{"compound": "RhIrO₄ (rhodium iridium oxide)", "space_group": "P2₁/c, monoclinic", "method": "r²SCAN", "V/N [A^3/atom]": 10.5}
{"compound": "NbO₂(ClO₂)", "space_group": "C2, monoclinic", "method": "r2SCAN+rVV10", "enthalpy of formation [eV atom⁻¹]": -1.50}
{"compound": "RhAsSe", "space_group": "P2₁3, cubic", "method": "r²SCAN", "magnetization M [μB/atom]": 0.00}
{"compound": "Li₅Hg₂Bi₅ intermetallic", "space_group": "P4mm, tetragonal", "system": "wavelength: 633, thickness: 10", "method": "GGA-PBE", "smallest eigenvalue of the plasma frequency tensor [eV]": 2.15, "power reflection coefficient at 633 nm [%]": 71, "quasi-static Q_LSPR (−ε1/ε2) at 633 nm": 1.44, "CIELAB lightness": 88, "red–green coordinate a*": -2, "color coordinate b*": 4}